r²SCAN run on Cu5Sn4 (P1) finished: modulus of elasticity in shear = 37 GPa, Young modulus = 98 GPa